First-principles data

Compound; Theory; Result
LiC(101)/CaO(100) junction; r²SCAN+rVV10; "work of separation 0.77 J/m²; shortest distance across 1.88 Å; interface dipole 0.71 eV"
I4/mmm WSi2(110) on Fm-3m K2PdCl6(111); r²SCAN+rVV10; "shortest distance across 2.37 Å; interface dipole -1.79 eV"